Calculated properties

BaCaAs2 in P-6m2 was studied in DFT (r2SCAN), where its C44 equals 27.26 GPa, its VRH Poisson's ratio equals 0.248, its polycrystalline longitudinal sound velocity equals 4.215 km/s, its transverse elastic wave velocity in the polycrystal equals 2.440 km/s and its Debye temperature from elastic constants equals 255.1 K.
Cs4RbCuSb2 in R-3m was studied in SevenNet-0 (machine-learned potential), where its C44 equals 6.76 GPa, its highest Γ-point phonon frequency of the simulation cell equals 216.8 cm⁻¹, its enthalpy of mixing ΔH_mix from the R-3m end members Cs5CuSb2 and Rb5CuSb2 equals 5.318 meV atom⁻¹, its VRH Poisson's ratio equals 0.283, its polycrystalline longitudinal sound velocity equals 2.347 km/s and its transverse elastic wave velocity in the polycrystal equals 1.291 km/s.
Within MACE-MPA-0 (machine-learned potential), La4YSn3 in I4/mcm is found to have a C44 of 18.51 GPa, a VRH Poisson's ratio of 0.262, a polycrystalline longitudinal sound velocity of 3.426 km/s, a transverse elastic wave velocity in the polycrystal of 1.946 km/s and a Debye temperature from elastic constants of 204.2 K.
ZrPt2Si2 in P4/nmm was studied in PET-OMat-S (machine-learned potential), where its C44 equals 54.87 GPa, its VRH Poisson's ratio equals 0.381, its polycrystalline longitudinal sound velocity equals 4.674 km/s, its transverse elastic wave velocity in the polycrystal equals 2.051 km/s and its Debye temperature from elastic constants equals 271.7 K.